First-principles data

- bilayer of MoSSe (S-Mo-Se from the bottom) over MoSSe (Se-Mo-S from the bottom) at the stacking midway between AbA BcB and AbA CaC, under +4% biaxial strain, stacking listed bottom to top, anions in uppercase: DFT (LDA) (remark: not checked against measurements; rough, as the gap is nearly or fully closed) relative stacking energy (AbA BcB set to zero) 23.54 meV per unit cell, vertical distance between the nearest atomic planes of adjacent layers 2.915 Å
- bilayer of H-MoSTe (Te-Mo-S from the bottom) on MoSe2 with its upper layer shifted 5/6 of the cell's long diagonal from AbA AbA stacking, sites lettered from the bottom, anions in capitals, strained to a common lattice, AbA BcB is at 1/3: r2SCAN+rVV10 (remark: not checked against measurements) relative stacking energy (AbA BcB set to zero) 37.50 meV per unit cell, vertical distance between the nearest atomic planes of adjacent layers 3.799 Å, potential step ΔV (upper minus lower vacuum) -1412.5 mV